DFT results

Q: What does OFR2 give for Bi_Nb in C15 NbCo2 (space group Fd-3m) (substitution level 1/8)?
A: The N(E) within ~0.4 eV of EF is 1.421 states/eV per atom.

Q: What does PBEsol+DMFT give for As substituting for Sn in Hf3Zr3MnSn2 (space group P-62m) (16.7% As)?
A: The maximum long-time d-shell magnetic moment in the paramagnetic phase is 0.527 Bohr magnetons and the largest instantaneous d-shell magnetic moment is 2.049 Bohr magnetons.

Task: estimate the DFT-r2SCAN result for Cr2SbTe6 (space group P-31m) (remark: not the ground state).
Answer: polycrystalline shear wave velocity 1.375 km s⁻¹ and elastic-constant Debye temperature TD 150.2 K

Q: What does PET-MAD-S 1.6 (machine-learned potential) give for BaSrPt2Al12 (space group I4/mmm)?
A: The volume is 20 Å^3/atom.

Task: estimate the HSE06+D3(BJ) result for Ti substituting for V in V2NbMoS8 (space group Imm2) (1 in 4) (remark: doubtful: the cells may be in different spin or electronic states, so their differences needn't come from the stated change).
Answer: N(E) within ~0.4 eV of EF 0.169 states/eV per atom and electron spin polarization in an energy window around EF 27.84 %

Task: estimate the DFT-PBEsol result for neutral Va_Zr (site 1 of 2) in Zr2Ti2CrN5 (space group R3m) (40-atom supercell).
Answer: N(E) within ~0.4 eV of EF 0.335 states/eV per atom, electron spin polarization in an energy window around EF -5.56 %, net spin magnetic moment per cell 7.852 Bohr magnetons and largest local spin magnetic moment μ_spin 1.939 Bohr magnetons

Task: estimate the DFT-HSE06 result for Zr_Nb in Nb3Mo5 (space group Im-3m) (substitution level 1/12).
Answer: N(E) within ~0.4 eV of EF 0.494 states/eV per atom

Q: What does PET-OMat-S (machine-learned potential) give for neutral Va_Cr (6-fold site) in Cr3GaC2 (space group P63/mmc) (48-atom supercell, referenced to the pure elements)?
A: The E_form is 2.8 eV.

Q: What does mTASK give for Pt2Ni8Ga (space group C2/m)?
A: The N(E) within ~0.4 eV of EF is 0.921 states/eV per atom, the electron spin polarization in an energy window around EF is -66.83 % and the largest local spin magnetic moment μ_spin is 0.801 Bohr magnetons.

Q: What does DFT-PBEsol give for neutral Va_Te (site 3 of 3) in In3GaTe4 (space group Pmmm) (32-atom supercell)?
A: The mean radial shift ⟨Δr⟩ of the defect's first neighbours (negative if inward) is -0.243 angstrom and the largest host-atom relaxation distance is 1.468 angstrom.

Q: What does DFT-r2SCAN give for Ag5Cu (space group P-3m1)?
A: The cell parameter a is 2.874 angstrom, the lattice constant c is 13.75 angstrom, the ρ_calc is 10.18 g/cm^3, the mean nearest-neighbour distance is 2.777 angstrom and the minimum interatomic distance is 2.681 angstrom.

Q: What does DFT-HSE06 give for neutral Va_Cu in Mg2NiCu3 (space group R-3m) (24-atom supercell, referenced to the pure elements) (remark: doubtful: it includes the strain energy of another functional's geometry)?
A: The E_form is 1.0 eV.

Task: estimate the DFT-HSE06 result for Pd5Ag3(110) (space group Fmmm) (4.5 Å thick film).
Answer: N(E) within ~0.2 eV of EF 0.404 states/eV per atom

Task: estimate the rev-vdW-DF2 result for RuPd5GeSi2 (space group Amm2).
Answer: N(E) within ~0.2 eV of EF 0.463 states/eV per atom

Task: estimate the r2SCAN+SOC result for neutral Va_Ti in TiIr4Zn2Ga (space group P4/mmm) (32-atom supercell, referenced to the pure elements) (remark: doubtful: it includes the strain energy of another functional's geometry).
Answer: E_form 5.3 eV

Q: What does r2SCAN+SOC give for Bi_Sn (site 2 of 2) in Sr9Sn3O2 (space group P-3m1) (substitution level 1/6)?
A: The substitutional energy is 0.0 eV.

Task: estimate the WC result for P_Te (site 6 of 6) in Cd3Hg2ZnTe6 (space group P1) (substitution level 1/18) (remark: doubtful: it includes the strain energy of another functional's geometry).
Answer: substitutional energy 1.1 eV

Task: estimate the PET-MAD-S 1.6 (machine-learned potential) result for CaCu4Zn4 (space group I4/m) (remark: doubtful: the cell is unstable against strain in DFT).
Answer: elastic constant C11 86.12 GPa, elastic constant C12 95.39 GPa, elastic constant C13 35.52 GPa, elastic constant C33 178.6 GPa and elastic constant C44 15.09 GPa

Task: estimate the DFT-HSE06 result for Sc2TiAs3(110) (space group I4/mmm) (5.3 Å thick film).
Answer: N(E) within ~0.2 eV of EF 0.190 states/eV per atom

Task: estimate the DFT-HSE06 result for a (11-20) slab of Zr2C (dizirconium carbide) (space group R-3m) (8.3 Å thick film).
Answer: workfunction 3.0 eV

Q: What does DFT-HSE06 give for As_S in Ga2S2Te (space group I41md) (substitution level 1/12)?
A: The calculated largest energy gap near the Fermi level is 2.413 eV and the calculated occupied-unoccupied gap is 0.000 eV.

Task: estimate the r2SCAN+D3(BJ)-ATM result for LaAu2ZnGa2 (space group P-3m1).
Answer: volume 20 Å^3/atom

Task: estimate the DFT (LDA) result for Mn9SiGe2 (space group P-3m1) (remark: doubtful: it includes the strain energy of another functional's geometry).
Answer: ΔHf 0.2 eV atom⁻¹

Q: What does DFT-PBEsol give for Si_Sb (site 1 of 4) in In2Al5Sb7 (space group Imm2) (substitution level 1/14)?
A: The calculated largest energy gap near the Fermi level is 0.730 eV and the calculated occupied-unoccupied gap is 0.000 eV.

Q: What does TASK give for BaGeN2 (space group I-42d)?
A: The median optical excitation energy is 8.193 eV.

Q: What does PBEsol+DMFT give for Ca4Cu2SO5 (space group C2/m)?
A: The maximum long-time d-shell magnetic moment in the paramagnetic phase is 0.022 Bohr magnetons and the largest instantaneous d-shell magnetic moment is 0.604 Bohr magnetons.

Q: What does DFT-r2SCAN give for Pt_Ag in Ag (silver) (12.5% Pt-doped)?
A: The N(E) within ~0.4 eV of EF is 0.245 states/eV per atom.

Q: What does HISS give for IrAl2(10-10) (space group P-62m) (18.4 Å thick film)?
A: The N(E) within ~0.2 eV of EF is 0.246 states/eV per atom.

Q: What does HSE12 give for a (010) film of Rb2NiS2 (about 11 Å thick (on the ordered crystal's own axes), with O for the outermost S)?
A: The conduction band minimum below the vacuum level is 1.9 eV.

Q: What does PET-OMat-S (machine-learned potential) give for neutral Va_As (next to 2 Mo, 1 P and 1 W) in W2Mo2P5As3 (space group Cm) (36-atom supercell, referenced to the pure elements)?
A: The E_form is 2.1 eV.

Q: What does DFT-r2SCAN give for Mg3Y3Ir2Zn (space group P31m)?
A: The N(E) within ~0.4 eV of EF is 0.610 states/eV per atom.

Q: What does DFT-PBEsol give for S_As (site 2 of 2) in In8N3As5 (space group I-4m2) (substitution level 1/10)?
A: The N(E) within ~0.4 eV of EF is 0.114 states/eV per atom.